DFT results

- organosilicate glass (SiCOH) with CH2 as a quarter of its bridges (modelled as Si32C16O48H32), one NO molecule, at one cell's bottleneck, centred 1.82 Å from the nearest atom of the undisturbed glass, closest contact O to H 2.21 Å: transition-state theory on r2SCAN+rVV10 (remark: not checked against measurements; the glass is a bond-switching model; the search can miss sites where the gas takes an electron or reacts; uncertain by an order of magnitude or more; a real film may be far more permeable) log10 of that cell's dilute-gas permeability in mol/(m s Pa) at 25 °C -16.2, log10 of that cell's dilute-gas permeability in mol/(m s Pa) at 200 °C -15.7, log10 of that cell's dilute-gas permeability in mol/(m s Pa) at 400 °C -15.3
- methylated silica glass (SiCOH) with three Si atoms for every two methyl groups (simulation cell Si₂₇C₁₈O₄₅H₅₄), one HF molecule, in the limiting constriction of one cell, whose centre lies 2.43 Å from the nearest atom of the undistorted network, shortest contact 2.20 Å for H···H: transition-state theory on r2SCAN+rVV10 (remark: not checked against measurements; the glass is a bond-switching model; may hold only below about 10^3 Pa; a lower path may be missing; uncertain by an order of magnitude or more; a real film may be far more permeable) log10 of that cell's dilute-gas permeability in mol/(m s Pa) at 25 °C -9.9
- amorphous SiO2 of low density, one CO2 molecule, at one cell's bottleneck, in a ring of 12 Si and 12 O atoms, centred 2.91 Å from the nearest atom of the undisturbed glass, closest contact O to O 2.93 Å: transition-state theory on r2SCAN+rVV10 (remark: not checked against measurements; the glass is a bond-switching model; one of the path's saddles is unconfirmed, so the barrier may be too low; the top is approximate, as no saddle converged; uncertain by an order of magnitude or more; a real film may be far more permeable) log10 of that cell's dilute-gas permeability in mol/(m s Pa) at 200 °C -11.4, log10 of that cell's dilute-gas permeability in mol/(m s Pa) at 400 °C -12.2, log10 of that cell's dilute-gas permeability in mol/(m s Pa) at 900 °C -12.8
- borophosphosilicate glass with three B and two P to 14 Si (modelled as Si28B6P4O75), one H2O molecule, at one cell's bottleneck, in a ring of 6 Si, 1 B, 1 P and 8 O atoms, centred 2.13 Å from the nearest atom of the undisturbed glass, closest contact H to O 1.77 Å: transition-state theory on r2SCAN+rVV10 (remark: not checked against measurements; the glass is a bond-switching model; a lower path may be missing; uncertain by an order of magnitude or more; a real film may be far more permeable) log10 of that cell's dilute-gas permeability in mol/(m s Pa) at 200 °C -16.5, log10 of that cell's dilute-gas permeability in mol/(m s Pa) at 400 °C -16.2, log10 of that cell's dilute-gas permeability in mol/(m s Pa) at 900 °C -15.9
- fluorine-doped silicate glass (SiOF) with 7 at% F (Si₃₆F₈O₆₈ supercell), one H2O molecule: transition-state theory on r2SCAN on r2SCAN+rVV10 geometries (remark: not checked against measurements; the glass is a bond-switching model; may hold only below about 10^4 Pa; uncertain by an order of magnitude or more; a real film may be far more permeable; in some cells one of the path's saddles is unconfirmed, so the barrier may be too low) log10 of the permeation coefficient in mol/(m·s·Pa) (low-pressure limit, 25 °C, median of 5 cells) -18.2
- hydrogenated amorphous silicon carbide (SiC:H) with 42% H (modelled as Si40C44H60), one Kr atom: transition-state theory on r2SCAN+rVV10 (remark: not checked against measurements; the glass is a bond-switching model; uncertain by an order of magnitude or more; a real film may be far more permeable) log10 of the permeation coefficient in mol/(m·s·Pa) (low-pressure limit, 25 °C, median of 5 cells) -61.9, log10 of the permeation coefficient in mol/(m·s·Pa) (low-pressure limit, 200 °C, median of 5 cells) -44.3, log10 of the permeation coefficient in mol/(m·s·Pa) (low-pressure limit, 400 °C, median of 5 cells) -35.4